Simulation summary

Compound  Symmetry  Case  Functional  Result
rhombohedral Pb$_{3}$Cu$_{2}$Se$_{3}$Te$_{2}$  R-3m  -  DFT-r2SCAN  density of states within about 0.2 eV of the Fermi energy 0.694 states/eV per atom
B11 AgTi  -  -  LAK  density of states within about 0.2 eV of the Fermi energy 0.372 states/eV per atom
orthorhombic SnCd$_{3}$Se$_{3}$Te  Amm2  on the lattice of Pb3SnSe3Te  DFT-PBEsol  density of states within about 0.2 eV of the Fermi energy 0.131 states/eV per atom
tetragonal FeMoSrP$_{2}$  I-4m2  -  DFT-r2SCAN  density of states within about 0.2 eV of the Fermi energy 0.384 states/eV per atom; spin polarization around the Fermi energy -19.48 %; G$_{Hill}$ 37.35 GPa; aggregate Young's modulus Y (VRH) 98.11 GPa; elastic stiffness constant C$_{11}$ 148.0 GPa; elastic stiffness constant C$_{12}$ 84.29 GPa
Au4Ga3P3  P3m1  -  WC  density of states within about 0.2 eV of the Fermi energy 0.334 states/eV per atom
C15 ZrCo2  Fd-3m  +0.5% biaxial strain in the (001) plane  HSE12  density of states within about 0.2 eV of the Fermi energy 0.588 states/eV per atom; E$_{strained}$ − E$_{unstrained}$ 0.450 meV per atom; half-trace of the in-plane stress tensor (compression negative) 1.085 GPa
orthorhombic AlPtLaGe  Cmcm  -  vdW-DF3-opt2  density of states within about 0.2 eV of the Fermi energy 0.630 states/eV per atom
rhombohedral CuPrO$_{3}$  R-3c  -  DFT-PBEsol  density of states within about 0.2 eV of the Fermi energy 1.583 states/eV per atom; spin polarization around the Fermi energy 75.06 %; highest spin moment of any atom 1.504 μ_B